Calculated properties

formula & symmetry & system & theory & isotropic ¹⁷O hyperfine constant A_iso [MHz] & anisotropic part b of the ¹⁷O hyperfine interaction (A∥ = a_iso + 2b) [MHz] & ¹⁷O quadrupole coupling constant [MHz] & spin-up minus spin-down electron count in the atom's Voronoi cell [electrons] \\
\hline
cubic Y2O3 & Ia-3 & defect pair of Ge incorporated on the Y sublattice and N incorporated on the O sublattice, charge +1, spin 1/2, on the Y site with 6 O at a mean 2.28 Å, about C1 symmetry, nucleus: O with 4 Y at 2.19 to 2.31 Å, 4.69 Å from the atom with the most spin & DD-PBE0 on HSE06 geometries & -2.99 & -1.16 & -0.85 & 0.006 \\